V<sub>9</sub>Ga<sub>2</sub>Sn intermetallic (#47) was studied in DFT-PBE, where its magnetic moment equals 0.01 μB per atom.

zinc iron selenide (ZnFeSe<sub>2</sub>) (#115) was studied in r²SCAN+rVV10 (remark: not the ground state), where its magnetic moment equals 1.00 μB per atom.

Eu5Ni6Pb4Sn14 (F-43m) was studied in PBE+U, where its magnetic moment equals 1.23 μB per atom.

Within r²SCAN+rVV10, MnAl (Pm-3m) (on the lattice of MnPt) is found to have a magnetic moment of 1.68 μB per atom.

Within DFT-PBEsol, lithium nickel oxide (#123) (+0.75% biaxial strain in the (110) plane) is found to have a magnetic moment of 0.00 μB per atom.

Fe<sub>7</sub>CoMnNi<sub>5</sub> intermetallic (#99) was studied in DFT-PBEsol (remark: doubtful), where its magnetic moment equals 1.32 μB per atom.

PdNiAg2 (Pmmm) (-0.8% biaxial strain in the (010) plane) was studied in RPBE, where its magnetic moment equals 0.12 μB per atom.

Ba2VNiO6 (P4/mmm) was studied in DFT-PBEsol, where its magnetic moment equals 0.16 μB per atom.